Calculated properties

TiVS2Te2 in P-6m2 by HLE17 → DOS within ~0.2 eV of E_F 0.544 states/eV per atom, spin polarization ratio near the Fermi energy -65.45 %, largest local magnetic moment (spin contribution) 1.900 Bohr magnetons
PdNiSb (palladium nickel antimonide) in F-43m by HSE06 → DOS within ~0.2 eV of E_F 0.456 states/eV per atom, Fermi velocity averaged over the Fermi surface 9.502 10⁵ m/s
La₅ScIn₂N₂ (lanthanum scandium indium nitride) in I4/mmm by SCAN+rVV10 → DOS within ~0.2 eV of E_F 0.499 states/eV per atom
Mg-Sc-Ag compound Mg₂Sc₃Ag in P4/mmm by HSE06 → DOS within ~0.2 eV of E_F 0.646 states/eV per atom
Sr-Ca-Rh-Sn compound SrCaRh₄Sn₄ in Cmmm, uniaxial strain ∥ [001]: -1.5% by r2SCAN+rVV10 → DOS within ~0.2 eV of E_F 0.360 states/eV per atom
PdPtGeSi in Pmn2₁, lattice parameters set to PtNiGeSi values by PBEsol → DOS within ~0.2 eV of E_F 0.219 states/eV per atom
Y-Ni-Sn compound Y₂Ni₂Sn in Immm by LDA+U → DOS within ~0.2 eV of E_F 0.734 states/eV per atom
Nb₂TiCN₂ in P-3m1 by r2SCAN → DOS within ~0.2 eV of E_F 0.439 states/eV per atom, direction-averaged Drude plasma frequency 7.394 eV, unscreened plasma energy in the basal plane 7.489 eV, ħω_p,c 7.202 eV, directionally averaged resistivity–mean free path product 6.757 10⁻¹⁶ Ω m², resistivity–mean free path product in the basal plane 6.639 10⁻¹⁶ Ω m²
LaCuN (lanthanum copper nitride) in P4/nmm by HSE06 → DOS within ~0.2 eV of E_F 0.212 states/eV per atom
WRu₂Ge (tungsten ruthenium germanide) in P4/mmm by WC → DOS within ~0.2 eV of E_F 0.701 states/eV per atom, Fermi velocity averaged over the Fermi surface 4.787 10⁵ m/s
Y2PdNiAl4 in Amm2, on the lattice of Y2PdAuAl4 by HSEsol → DOS within ~0.2 eV of E_F 0.426 states/eV per atom
PtPdSi₄ (platinum palladium silicide) in P4/mmm, under 5 GPa by HSE06 → DOS within ~0.2 eV of E_F 0.190 states/eV per atom
Sn-Pd-Cu compound SnPd₂Cu in Fm-3m by WC → DOS within ~0.2 eV of E_F 0.390 states/eV per atom, Fermi velocity averaged over the Fermi surface 9.030 10⁵ m/s
Ti-Ta-Sn compound Ti₃TaSn₂ in P-3m1 by HSE06 → DOS within ~0.2 eV of E_F 0.487 states/eV per atom, arithmetic mean of the Voigt and Reuss shear moduli 59.90 GPa, Young's modulus E in the Hill approximation 157.5 GPa, second-order elastic constant C11 225.5 GPa, second-order elastic constant C12 109.7 GPa, second-order elastic constant C13 90.62 GPa
Mn2InGe in P4/mmm by r2SCAN (remark: doubtful: it relaxed to a cell whose proportions differ from the given one's by over 8%) → DOS within ~0.2 eV of E_F 0.765 states/eV per atom, Fermi velocity averaged over the Fermi surface 4.152 10⁵ m/s, spin polarization ratio near the Fermi energy -42.12 %, arithmetic mean of the Voigt and Reuss shear moduli 10.98 GPa, Young's modulus E in the Hill approximation 30.61 GPa, second-order elastic constant C11 73.08 GPa
Hf-Rh-Pt compound Hf₃Rh₂Pt in P4/mmm by SOGGA11 (remark: doubtful) → DOS within ~0.2 eV of E_F 0.845 states/eV per atom
Mg-Pt-Pd compound MgPtPd₂ in P4/mmm by LDA → DOS within ~0.2 eV of E_F 0.944 states/eV per atom
Pt-Cu compound Pt₃Cu in P6₃/mmc by r2SCAN → DOS within ~0.2 eV of E_F 0.879 states/eV per atom
NiAs-type SnPt in P6₃/mmc, biaxially strained by +0.8% in the (11-20) plane by mBEEF → DOS within ~0.2 eV of E_F 0.341 states/eV per atom, Fermi velocity averaged over the Fermi surface 10.33 10⁵ m/s, strain energy 0.751 meV atom⁻¹, half-trace of the in-plane stress tensor (compression negative) 1.111 GPa
MoHfS₃Te in P3m1, biaxially strained by +1.6% in the (0001) plane by LDA → DOS within ~0.2 eV of E_F 0.347 states/eV per atom, strain energy 6.551 meV atom⁻¹, half-trace of the in-plane stress tensor (compression negative) 3.319 GPa
Rh-Co-Ni compound Rh₂Co₃Ni in C2/m, uniaxial strain ∥ [001]: -1% by LDA → DOS within ~0.2 eV of E_F 1.490 states/eV per atom, spin polarization ratio near the Fermi energy -15.03 %, largest local magnetic moment (spin contribution) 1.709 Bohr magnetons
δ-Ni₂Al₃ in P-3m1, under uniaxial strain of -3% in the [11-20] direction, other dimensions fixed by PBEsol → DOS within ~0.2 eV of E_F 0.256 states/eV per atom, strain energy 10.32 meV atom⁻¹, applied uniaxial stress (σ > 0 for tension) -8.378 GPa
Pt2CuAl3 in P-3m1 by r2SCAN → DOS within ~0.2 eV of E_F 0.205 states/eV per atom, arithmetic mean of the Voigt and Reuss shear moduli 59.52 GPa, Young's modulus E in the Hill approximation 160.6 GPa, second-order elastic constant C11 285.8 GPa, second-order elastic constant C12 137.5 GPa, second-order elastic constant C13 111.4 GPa
Ru-Al compound Ru₂Al₇ in P-31m by optB88-vdW (remark: doubtful) → DOS within ~0.2 eV of E_F 0.539 states/eV per atom